Computed values

GaBP<sub>2</sub> (#65)
functional: DFT (PBEsol)
formation energy: -0.17 eV per atom